Formula; Symmetry; Case; Functional; Remark; Result
dissociative attachment process e + AsOCl₂ → O + AsCl₂⁻ in the gas phase; -; -; CCSD(T)//ωB97X-D3(BJ); "not checked against measurements; a ground state's spin is unsure"; 0 K thermochemical threshold energy 1.52 eV
ZnCl₂* dissociation to ZnCl* + Cl* at the (0001) surface of cobalt; -; -; r2SCAN+rVV10//rev-vdW-DF2; "the same calculation in rev-vdW-DF2 missed its lab check; the saddle is mainly another motion than the bond's breaking; further bonds break past the saddle"; "activation energy from the adsorbed reactant 0.02 eV; apparent activation energy relative to the gas-phase reactant -1.76 eV"
Si on Zr's site in a stack of orthorhombic Hf0.5Zr0.5O2 between TiN(111) electrodes; -; 2.1 Å from the electrode's outer plane at interface 1, at a site bonded to 6 O, 6.3×10¹³ per cm²; DFT-r2SCAN; "one site in one model; the defect moves or rebonds away from this site; includes another atom's leaving its site; includes a wider rearrangement of the stack; the oxide holds a little charge at the Fermi level; only its sign was checked against measurements"; ΔΦ_B,n (> 0 when the effective work function increases) 0.07 eV
polar orthorhombic Hf₀.₅Zr₀.₅O₂ (space group Pca2₁); -; (111) film at -3% biaxial strain, one quasi-random Hf16Zr16O64 cell; DFT-r2SCAN; not checked against measurements; "lattice parameter a 5.193 Å; unit-cell edge b 5.002 Å; c-axis length 5.033 Å"
Rh(C2H4)F5 adsorbed on Rh(111); -; -; optB88-vdW//rev-vdW-DF2; "the same calculation in rev-vdW-DF2 missed its lab check; some starts fell apart, so it may be short-lived"; formation energy ΔE_f with respect to solid rhodium and gaseous CH₄, HF and H₂ 2.87 eV
gas-phase reaction SO₂I₂⁻ → SOI₂ + O⁻; -; -; ωB97M-V//ωB97X-D3(BJ); not checked against measurements; ΔE_diss(0 K) 6.00 eV
amorphous oxide with a metal composition of In:Ga:Zn = 2:2:1; -; "O atom (of a hydroxyl; neighbours Zn at 1.92 Å (which has 4 O), In at 2.06 Å (5 O); H at 0.991 Å; 0.99 Å from the defect) at interstitial H (charge -1; as a hydroxyl; nearest metals Zn at 2.4 Å, Ga at 2.5 Å, In at 2.5 Å, In at 3.0 Å and Ga at 3.2 Å)"; HSE06 ΔSCF on r2SCAN geometries; "a learned potential made the glass; it may ionize in a larger cell; metals trap two of the electrons, and in HSE06 such forms are almost never as stable as charge +1; without the cell's charged background, about 0.2 eV higher per unit of positive charge"; XPS chemical shift ΔE_b of the O 1s level relative to its mean in the defect-free film 0.90 eV
gas-phase reaction Ga(NEt2)3 + H2S → Ga(NEt2)2(SH) + HNEt2; -; -; transition-state theory on r2SCAN-D4//PBE0-D3(BJ); "not checked against measurements; the reactants first form a complex; the barrier from the reactants' complex may be much higher"; "log10 of the pseudo-first-order rate constant in s⁻¹ at 100 Pa of co-reactant and 200 °C 3.1; log10 of the pseudo-first-order rate constant in s⁻¹ at 100 Pa of co-reactant and 300 °C 2.8; log10 of the pseudo-first-order rate constant in s⁻¹ at 100 Pa of co-reactant and 400 °C 2.7"
β-Si₃N₄; -; P_Si-Oᵢ complex, charge -1, Cs symmetry, local vibrational mode: the 2nd highest of 2 found about its light atoms, mostly of atoms other than the defect's P and O, in a phonon gap; RPBE at r2SCAN's lattice; its lab check passed, but had no case like this; harmonic vibrational frequency 797 cm⁻¹
cubic NiSi₂; Fm3̄m; shear displacement of 1/2[11̄0] across the (111) slip plane, between atomic planes 1.55 Å apart; LDA on r2SCAN geometries; not checked against measurements; unstable stacking energy, atoms relaxed only perpendicular to the fault plane 1106 mJ/m²
interfacial P in the Rh(111)/N-TiN(111) coincidence interface (N-terminated TiN); -; one solute atom per 1.00 nm², matched at 16:13 surface cells, rotated by 13.9°, TiN strained by -0.4% and -0.4%; DFT-PBEsol; "the same calculation in r2SCAN missed its lab check; an idealized interface, with no sites tried inside the TiN"; free-surface minus interface segregation energy per solute atom (Rice-Wang, negative = embrittling), with the solute on the Rh fracture surface -1.18 eV
free-standing (010) slab of monoclinic (P21/c) ZrO₂ with 6 cation layers; -; with 1 × (3 O replaced by 2 N) on each face per 27 Å² cell; r2SCAN on r2SCAN+rVV10 geometries; not checked against measurements; "surface energy σ (mean of both faces, relative to the crystal and free NH3 and H2O at 0 K) 5.00 J/m²; formation energy relative to bulk monoclinic P21/c and gas-phase NH₃ and H₂O at 0 K 1392.4 meV per cation; total energy change from the clean film per replacement of 3 O by 2 N, with NH₃ uptake and H₂O release (exothermic if negative) 6.033 eV; abs. face-to-face vacuum-level offset 0.00 eV"
gaseous BMe2(NHMe); -; name: dimethyl(methylamino)borane; ωB97M-V without VV10//ωB97X-D3(BJ); -; net dipole moment 1.34 D
free-standing (111) slab of monoclinic (P21/c) HfO₂ with 2 cation layers; -; with 4 × (O replaced by 2 F) on each face per 49 Å² cell; HSE06 on r2SCAN+rVV10 geometries; "not checked against measurements; it may have no barrier to the lower form; only metastable"; "surface energy σ (mean of both faces, relative to the crystal and free HF and H2O at 0 K) -0.63 J/m²; formation energy relative to bulk monoclinic P21/c and gas-phase HF and H₂O at 0 K -478.4 meV per cation; energy of the exchange reaction between the bare film and HF, evolving H₂O, per O replaced by 2 F (negative if exothermic) -1.479 eV; abs. face-to-face vacuum-level offset 0.00 eV; ionization potential change ΔI compared with the bare slab (bulk valence band top to vacuum level, both faces averaged) 2.98 eV"
3C-SiC; F4̄3m; Pd_C defect, charge +2; r2SCAN + T-matrix; "not checked against measurements; the defect's scattering is probably a little low; a weak resonance can come from the cell's size"; resonant frequency of phonon–defect scattering 2.6 THz
In/GaS monolayer with one upper-face S monovacancy (one In atom, no substrate); -; -; rev-vdW-DF2 on r2SCAN+rVV10 geometries; not checked against measurements; "activation energy for passing through the sheet from above, starting from the landing site 2.54 eV; E_b(bottom→top) through the sheet, referenced to the landing site 2.45 eV"
the reaction CH3* → CH2* + H* on Ru/Si-terminated CsCl-type RuSi(110); -; -; r2SCAN+rVV10//rev-vdW-DF2; not checked against measurements; reaction energy E_rxn, non-interacting separate adsorbates 0.35 eV
α-Al₂O₃; -; Cl_O-Hᵢ complex, charge 0, C1 symmetry, atom: the defect's H, with 2 Al as neighbours; DFT-r2SCAN; -; "on-site force constant along the stiffest axis (all other atoms fixed) 23.5 eV/Å²; second-largest eigenvalue of the single-atom Hessian (all other atoms frozen) 6.21 eV/Å²; smallest eigenvalue of the on-site force-constant matrix with all other atoms held fixed 6.10 eV/Å²; E_ZP(H) − E_ZP(D) in the harmonic approximation 91 meV"
amorphous HfSiO4; -; reaction Hf-O + HCl → Hf-Cl + H-O of one molecule with one Hf-O bond, at one 2.24 Å bond picked as typical, with the attacked Hf bonded to 6 O, and the leaving O to 1 Si and 2 Hf at angles of 104° and 127° to the bond; r2SCAN+rVV10; "this method missed its lab check on reaction energies; a learned potential made the glass; other bonds change too; the search is unsure in glasses with a metal; the molecule splits at another bond first; the attacked bond doesn't fully break"; energy of the product minus that of the free molecule plus the empty glass 0.42 eV
W on S's site in free-standing monolayer 2H-MoS2; -; -; DFT-HSE06; "a lower bound, as the guest's own compounds aren't counted; not checked against measurements"; "neutral defect formation energy (Mo-rich, W from bcc W) 4.98 eV; neutral defect formation energy (S-rich, W from bcc W) 6.44 eV"
the reaction SiO* → O* + Si* on Al-terminated Al3Ta(110); -; -; harmonic transition-state theory on optB88-vdW//rev-vdW-DF2; the same calculation in rev-vdW-DF2 missed its lab check on barriers; "log10 of the forward rate constant in s⁻¹ at 200 °C 12.1; log10 of the forward rate constant in s⁻¹ at 300 °C 12.2; log10 of the forward rate constant in s⁻¹ at 400 °C 12.3; 300 °C reverse rate constant per site at unit coverages, log10(k/s⁻¹) 9.2; common logarithm of the reaction probability per molecule striking the surface from the gas at 300 °C 0.0"
the gas-phase reaction Co(MeCp)(CO)2 + NH3 → Co(NH2)(CO)2 + MeCpH; -; -; transition-state theory on ωB97M(2)//PBE0-D3(BJ); "not checked against measurements; the saddle lies below the separated products; far from the other functionals; a ground state's spin is unsure; the products need a change of spin; the barrier from the reactants' complex may be much higher"; "log10 of the pseudo-first-order rate constant in s⁻¹ at 100 Pa of co-reactant and 200 °C -30.2; log10 of the pseudo-first-order rate constant in s⁻¹ at 100 Pa of co-reactant and 300 °C -23.1; log10 of the pseudo-first-order rate constant in s⁻¹ at 100 Pa of co-reactant and 400 °C -18.1"
tetragonal (P4mm) BaTiO₃(001) sandwiched between RuO₂-terminated SrRuO₃(001) electrodes under short-circuit conditions; -; 17 cation planes thick, ending in BaO, cubic perovskite SrRuO3 strained to fit the film, abrupt single-domain model, with Ca in place of all the outermost cations at its top interface; PBEsol with a finer k-mesh on r2SCAN+rVV10 geometries; not checked against measurements; net energy change on reversing the polarization from down to up -0.02 J/m²
reaction 1/2 Co2(CO)8(g) + 6 SiH2Cl2(g) → CoSi2(s) + 4 SiHCl3(g) + 4 CO(g) + 4 H2(g); -; -; ωB97M(2) with measured sublimation enthalpies and rev-vdW-DF2's formation energy of the solid; the same calculation in ωB97M-V missed its lab check; heat of reaction at 298 K (ΔH) 2.28 eV